{"compound": "orthorhombic Y3Co3Ru", "space_group": "Cmcm, no. 63", "method": "DFT-r2SCAN", "mean Bader charge (Y) [e]": 1.50, "mean Bader charge (Co) [e]": -1.06, "mean Bader charge (Ru) [e]": -1.32}
{"compound": "monoclinic Ag2Te2Se", "space_group": "C2/m, no. 12", "method": "r2SCAN+rVV10", "elastic constant (C46) [GPa]": -1.7}